Calculated properties

[evGW0@PBEsol] LiClF₂ [P6₃/mmc]: theoretical bandgap = 5.96 eV